First-principles data

r2SCAN+rVV10 predicts that the V_Pb× defect (site 4 of 4) in Pb7Se5Te2 in C2/m (42-atom supercell, referenced to the pure elements) has a formation enthalpy of 2.34 eV.

r2SCAN predicts that a (11-20)-oriented surface of ThNa2F6 in P-31m (film thickness 11.3 Å) has a surface energy σ of 0.46 J/m^2.

AM05 predicts that Ni2Zr2GeSb in Fdd2 has a density of states within about 0.4 eV of the Fermi energy of 0.410 states/eV per atom.

HSE06 predicts that the Sn_In defect (9-fold site) in In3PtLa in I4mm (sublattice concentration 1/15) has a density of states within about 0.4 eV of the Fermi energy of 0.376 states/eV per atom.

HSE06+D3(BJ) predicts that the V_Ru× defect in Ru2Cl5I in Amm2 (32-atom supercell) has a density of states within about 0.4 eV of the Fermi energy of 0.420 states/eV per atom.

HSE06 gives the S_i× defect in Zn4Hg2S3Se3 in P1 (24-atom supercell, referenced to the pure elements) (remark: doubtful: it includes the strain energy of another functional's geometry) a formation enthalpy of 1.79 eV.

HSE06 predicts that a (110)-oriented surface of GaZn2Sc3 in P4/mmm (film thickness 4.7 Å) has a density of states within about 0.2 eV of the Fermi energy of 0.789 states/eV per atom.

r2SCAN gives the Cu_Au× defect in Cu3Au2Pt2 in P-1 (28-atom supercell, referenced to the pure elements) a formation enthalpy of -0.19 eV.

PET-MAD-S 1.6 (machine-learned potential) gives the P_Si defect (site 5 of 7) in GeSi15 in R3 (sublattice concentration 1/30) a ΔE_sub of -0.35 eV.

PBEsol gives La4MgIn3 in R-3m an E_f of -0.43 eV per atom.

SevenNet-l3i5 (machine-learned potential) predicts that a (110)-oriented surface of Ni2Pt5Co2Fe in P4/mmm (film thickness 3.8 Å) has a surface energy σ of 1.46 J/m^2.

r2SCAN gives Ag5Pd2La4 in P2/m a density of states within about 0.4 eV of the Fermi energy of 0.658 states/eV per atom.

r2SCAN+SOC gives Ga3Zr5 in P6_3/mcm a density of states within about 0.4 eV of the Fermi energy of 0.868 states/eV per atom.

PET-MAD-S 1.6+D3(BJ) (machine-learned potential) predicts that Na4H4Cl5F3 in Cm has a polycrystalline shear wave velocity of 2.038 km s⁻¹ and a Debye temperature derived from elastic moduli of 264.5 K.

r2SCAN gives CsRbHCl in R3m a me* of 0.52 m₀.

HSE06 gives the O_i× defect in Al3AgAu4Ca2 in P-4m2 (30-atom supercell, referenced to the pure elements) (remark: doubtful: it includes the strain energy of another functional's geometry) a formation enthalpy of -3.24 eV.

PBEsol predicts that Mn substituting for V in paramontroseite VO2 in Pnma (1 in 8) has a lattice parameter a of 9.235 Å, a b of 2.823 Å, a c-axis lattice parameter of 4.804 Å, an average bond length at the dopant site (6 nearest neighbors) of 1.918 Å and a change in cell volume per atom of 0.215 %.

r2SCAN gives the V_Si× defect in Ni2LaMgSi2 in P-3m1 (24-atom supercell) a mean outward displacement of first-shell atoms from the defect site of 0.312 Å and a displacement d_max of the most displaced host atom of 0.509 Å.

LDA predicts that a (100)-oriented surface of Bi2CuU in P4/nmm (film thickness 9.0 Å) (remark: not the ground state) has a magnetization M of 0.59 μB/atom.

r2SCAN gives the O_F defect in MoRaF6 in R-3m (sublattice concentration 1/18) (remark: doubtful: the cells may differ in a second way, such as a distortion that only some of them made, so their differences needn't come from the stated change) a lattice parameter a of 7.628 Å, a c-axis lattice parameter of 7.511 Å, an avg. dopant–NN distance of 1.691 Å and a change in cell volume per atom of 0.200 %.

HSEsol+SOC gives a (001)-oriented surface of HfO2 in Pbcn (film thickness 10.4 Å) (remark: doubtful: it includes the strain energy of another functional's geometry) a surface energy σ of 1.74 J/m^2.

LDA gives a (11-20)-oriented surface of Sn2PbS3 in P-3m1 (film thickness 8.2 Å) an ionization energy of 4.67 eV.

r2SCAN predicts that NiPdCo3 in Cmcm has a magnetization M of 1.30 μB/atom.

r2SCAN predicts that a (100)-oriented surface of GaZnSr in Imm2 (film thickness 6.9 Å) has a density of states within about 0.2 eV of the Fermi energy of 0.664 states/eV per atom.